{"formula": "clean Si(001)-2×1", "case": "band of the twist of SiH2 bonded to two Si (mixed with the wag of SiH2 bonded to two Si; one mode per cell) at the reacting site after the step Si2H6(g) → Si2H5* + H* (at the two atoms of one dimer (bare Si and bare Si)), 2.4 nm² cell", "xc": "rev-vdW-DF2", "remark": "not checked against measurements; the product may have lower forms", "out-of-plane IR intensity per cell [km/mol]": 0.2}
{"formula": "hydroxylated monoclinic HfO2(-111), with 2.3 terminal OH and 2.3 bridging OH per nm²", "case": "band of the bend of OH bonded to two Hf (the higher in wavenumber of 2 such; 3 modes per cell) at the reacting site before the step O-H* + HfI4 → O-HfI3* + HI, 1.3 nm² cell", "xc": "GGA-PBEsol", "remark": "not checked against measurements", "out-of-plane IR intensity per cell [km/mol]": 0.0}
{"formula": "amorphous SiO2 with 4.1 OH per nm²", "case": "band of the O-H stretch of hydrogen-bonded OH bonded to Si (the lower in wavenumber of 2 such; one mode per cell) at the reacting site before the step O-H* + SiMe2(NMe2)2 → O-SiMe(NMe2)2* + CH4, 1.5 nm² cell", "xc": "r2SCAN+rVV10", "remark": "not checked against measurements; one small patch, and a learned potential made the glass", "out-of-plane IR intensity per cell [km/mol]": 0.1}
{"formula": "saturated AlN(10-10) with one Al–NH2 bond per topmost Al and one N–H bond per topmost N", "case": "band of the twist of NH2 bonded to Al and Hf (mixed with the wag of NH2 bonded to Al and Hf; one mode per cell) at the reacting site after the step N-H* + Hf(NMe2)4 → N-Hf(NMe2)3* + HNMe2, cell covering 0.9 square nanometres", "xc": "r2SCAN+rVV10", "remark": "not checked against measurements; noisy force constants; the product may have lower forms", "out-of-plane IR intensity per cell [km/mol]": 19}
{"formula": "otherwise H-covered 4H-SiC(000-1) with bilayer steps", "case": "band of the antisymmetric deformation of SiH3 bonded to Si (2 modes per cell) at the reacting site after the step SiH4(g) → SiH3* + H* (at an atom of a step's edge and the lower terrace's nearest (bare Si and bare C); with very narrow terraces), cell covering 2.6 square nanometres", "xc": "rev-vdW-DF2", "remark": "not checked against measurements; the product may have lower forms", "out-of-plane IR intensity per cell [km/mol]": 11}
{"formula": "β-Si3N4(0001) with 6.0 NH2 and 6.0 NH per nm²", "case": "band of the antisymmetric N-H stretch of weakly hydrogen-bonded NH2 bonded to Si (2 modes per cell) at the reacting site after the step N-H* + Hf(MeCp)2Me(OMe) → N-Hf(MeCp)2(OMe)* + CH4, 1.5 nm² cell", "xc": "r2SCAN+rVV10", "remark": "not checked against measurements; the product may have lower forms", "out-of-plane IR intensity per cell [km/mol]": 28}
{"formula": "hydroxylated (-111) face of monoclinic-phase ZrO2 with bridge-bonded OH at an areal density of 4.5 nm⁻²", "case": "band of the symmetric Si-C stretch of CH3 bonded to Si (one mode per cell) at the reacting site after the step O-H* + SiMe3(NMe2) → O-SiMe3* + HNMe2, cell covering 1.3 square nanometres", "xc": "rev-vdW-DF2", "remark": "not checked against measurements; the product may have lower forms", "out-of-plane IR intensity per cell [km/mol]": 0.2}
{"formula": "Ge(100)-(2×1), with one OH and one H on each dimer, and every OH on the same side of the row", "case": "band of the O-H stretch of OH bonded to Ge (one mode per cell) at the reacting site after the step O-H* + SiMe3(NMe2) → O-SiMe3* + HNMe2, 1.3 nm² cell", "xc": "r2SCAN+rVV10", "remark": "not checked against measurements; this method's intensities are noisy on Si and Ge, and weak ones by twofold or more; the product may have lower forms", "out-of-plane IR intensity per cell [km/mol]": 24}
{"formula": "otherwise H-covered Si0.25Ge0.75(001)-2×1", "case": "band of the antisymmetric Ge-H stretch of GeH3 bonded to Si (4 modes per cell) at the reacting site after the step Ge2H6(g) → GeH3* + GeH3* (at the two atoms of one dimer (bare Si and bare Si)), 2.5 nm² cell", "xc": "rev-vdW-DF2", "remark": "not checked against measurements; the product may have lower forms", "out-of-plane IR intensity per cell [km/mol]": 18}
{"formula": "dimerized 2×1 (100) surface of Si0.5Ge0.5 with one hydrogen atom chemisorbed on each dimer atom", "case": "band of the rock of CH3 bonded to N (the 3rd highest in wavenumber of 3 such; 6 modes per cell) at the reacting site after the step Si-H* + Hf(NMe2)4 → Si-Hf(NMe2)3* + HNMe2, cell covering 1.2 square nanometres", "xc": "GGA-PBEsol", "remark": "not checked against measurements; one random arrangement of the alloy; the product may have lower forms", "out-of-plane IR intensity per cell [km/mol]": 0.7}
{"formula": "hydroxylated α-Al2O3(0001), with 15.3 bridging OH per nm²", "case": "band of the bend of OH bonded to two Al (3 modes per cell) at the reacting site after the step O-H* + SiCl4 → O-SiCl3* + HCl, 1.4 nm² cell", "xc": "GGA-PBEsol", "remark": "not checked against measurements; the product may have lower forms; less sure, as it couples to atoms that were held", "out-of-plane IR intensity per cell [km/mol]": 39}
{"formula": "pristine Mo(110) slab", "case": "band of the antisymmetric N-H stretch of NH2 bonded to two Mo (one mode per cell) at the reacting site after the step NH3 → NH2* + H* (NH3 dissociates at a bond to H), cell covering 1.1 square nanometres", "xc": "r2SCAN+rVV10", "remark": "not checked against measurements; the product may have lower forms", "out-of-plane IR intensity per cell [km/mol]": 0.0}
{"formula": "pristine Ru(0001) slab", "case": "band of the N-N stretch of NH2 bonded to N and Ru (mixed with the skeletal bend at Ru bonded to N and 9 Ru; one mode per cell) at the reacting site after the step N2H4 → NHNH2* + H* (N2H4 dissociates at a bond to H), cell covering 1.0 square nanometres", "xc": "r2SCAN+rVV10", "remark": "not checked against measurements; the product may have lower forms", "out-of-plane IR intensity per cell [km/mol]": 3.3}